{"compound": "Y_W in a-W2C", "system": "mean of the per-site values", "method": "RPBE on r²SCAN geometries", "remark": "not checked against measurements; a learned potential made the glass; some hops end in hardly any well; sites were chosen for an easy hop of the host's atom", "vacancy-mediated migration barrier into an adjacent W vacancy [eV]": 0.27, "vacancy-hop activation energy relative to W self-diffusion (migration barrier difference minus binding energy) [eV]": -1.37}
{"compound": "Y_W in a-WSi2", "system": "mean of the per-site values", "method": "PBEsol on r²SCAN geometries", "remark": "not checked against measurements; a learned potential made the glass; sites were chosen for an easy hop of the host's atom", "vacancy-mediated migration barrier into an adjacent W vacancy [eV]": 0.46}